{"formula": "bare (0001) face of ruthenium", "case": "reaction [C5H7O2]* + Ru(cymene)(chd) → [C5H7O2]Ru(cymene)* + chd (Ru(cymene)(chd) = (1,3-cyclohexadiene)(p-cymene)ruthenium) at a full inhibitor layer of acetylacetone (enol) (bound by Hacac → C5H7O2* + ½ H2; 2.5 per nm²), 1.57 nm² cell, gas at 10 Pa", "xc": "transition-state theory on r²SCAN+rVV10", "remark": "not checked against measurements; from a constrained structure, not a true saddle; other bonds change too; the products lie above the transition state; with estimated vibrations", "log10 of the net rate per site in s⁻¹ at 150 °C, for this reaction in the absence of competing ones": -25.2, "log10 of the net rate per site in s⁻¹ at 250 °C, for this reaction in the absence of competing ones": -20.4, "log10 of the net rate per site in s⁻¹ at 350 °C, for this reaction in the absence of competing ones": -17.1}
{"formula": "cubic perovskite ScRh3B", "case": "r2SCAN structure", "xc": "r²SCAN+SOC + Boltzmann transport with a constant mean free path", "remark": "the same calculation in r2SCAN missed its lab check", "Hall carrier density at 295 K from the absolute value of the average Hall coefficient [×10²² cm⁻³]": 5.18, "μ_H/λ at 295 K (mean free path λ in nm) [cm²/(V s)]": 0.967}
{"formula": "V substituting for Ta in amorphous Ru50Ta50", "case": "mean over sites", "xc": "r2SCAN", "remark": "not checked against measurements; a learned potential made the glass; only 2 sites gave a value", "substitutional defect formation energy (bulk V and bulk Ta reservoirs) [eV]": 0.28}
{"formula": "alpha-quartz SiO2", "case": "B_i diffusion, path: the lowest for long-range travel along one line, charge +3", "xc": "r2SCAN", "remark": "not checked against measurements", "activation barrier for hopping [eV]": 0.77}
{"formula": "hydroxylated monoclinic HfO2(001), with 7.6 bridging OH per nm²", "case": "reaction O-H* + (O)2Hf(NEtMe)2* → (O)3Hf(NEtMe)* + HNEtMe (later ligand exchange; following O-H* + Hf(NEtMe)4 → O-Hf(NEtMe)3* + HNEtMe and then O-H* + O-Hf(NEtMe)3* → (O)2Hf(NEtMe)2* + HNEtMe; the grafted Hf is bonded to three O of the surface), 1.06 nm² cell", "xc": "r²SCAN+rVV10", "Bader charge on the reacting O atom in the transition state [e]": -1.32, "Bader charge on the reacting H atom in the transition state [e]": 0.58, "Bader charge on the reacting N atom in the transition state [e]": -1.26}
{"formula": "electron-induced heterolytic cleavage of gas-phase PS into the P cation and the S anion", "xc": "r²SCAN-D4//ωB97X-D3(BJ)", "remark": "not checked against measurements", "thermochemical threshold at 0 K [eV]": 13.04}
{"formula": "W", "sg": "Im-3m", "case": "free-standing 0.9 nm thick (110) film, 4 atomic layers, 300 K, current along [001]", "xc": "RPBE on rescaled r²SCAN geometries", "remark": "not checked against measurements", "conductance per unit width in the ballistic limit (Fermi energy shifted by -0.2 eV) [G₀/nm]": 15.7, "conductance per unit width in the ballistic limit (Fermi energy shifted by -0.1 eV) [G₀/nm]": 16.2, "conductance per unit width in the ballistic limit (Fermi energy shifted by +0.1 eV) [G₀/nm]": 16.4, "conductance per unit width in the ballistic limit (Fermi energy shifted by +0.2 eV) [G₀/nm]": 17.2}
{"formula": "Ni2Si", "sg": "Pnma", "xc": "r2SCAN", "bulk modulus from uniform scaling of the cell at fixed fractional coordinates [GPa]": 226}
{"formula": "Mo3Al", "sg": "Pm-3n", "case": "off-center substitutional C at the Mo site", "xc": "PBEsol", "remark": "not checked against measurements", "formation energy relative to the most stable C site in the extreme Mo-rich limit, where a native defect has zero formation energy [eV]": 1.84, "formation energy relative to the most stable C site in the extreme Al-rich limit, where a native defect has zero formation energy [eV]": 1.16, "relative formation energy of C (most stable site = 0) at chemical potentials midway between the two limits [eV]": 1.50}
{"formula": "Si(110) terminated by one H atom per outermost Si atom", "case": "reaction Si-H* + SiMe3(NMe2) → Si-SiMe3* + HNMe2 (ligand exchange on a hydrogen-ended surface), 1.25 nm² cell", "xc": "rev-vdW-DF2//r²SCAN+rVV10", "remark": "not checked against measurements", "forward reaction barrier from the adsorbed state [eV]": 1.56, "relative energy of the transition state (zero = separated reactants) [eV]": 1.13, "energy barrier of the reverse surface reaction, from adsorbed products [eV]": 1.13, "effective energy barrier including the desorption step (largest climb from any state to any later state) [eV]": 1.56}
{"formula": "bare (110) face of molybdenum", "case": "methoxo(methyl)bis(methylcyclopentadienyl)hafnium adsorbed, 1.12 nm² cell, gas at 10 Pa", "xc": "transition-state theory on r²SCAN+rVV10", "remark": "crowded by its periodic images; the adsorbed molecule has a nearly broken bond", "log10 of the fractional coverage of physisorbed or chemisorbed intact molecules in equilibrium with the gas at 250 °C, not counting reactions": 0.0}
{"formula": "the gas-phase ligand exchange Pt(CH3)2(CO)2 + Zn(C2H5)2 → Pt(C2H5)(CH3)(CO)2 + Zn(C2H5)(CH3)", "xc": "ωB97M-V//ωB97X-D3(BJ)", "remark": "not checked against measurements", "298 K reaction enthalpy [kJ mol⁻¹]": -11.4, "Gibbs free energy of reaction at 100 °C and 1 bar [kJ mol⁻¹]": -11.3, "Gibbs free energy of reaction at 200 °C and 1 bar [kJ mol⁻¹]": -11.4, "Gibbs free energy of reaction at 300 °C and 1 bar [kJ mol⁻¹]": -11.4, "Gibbs free energy of reaction at 400 °C and 1 bar [kJ mol⁻¹]": -11.5}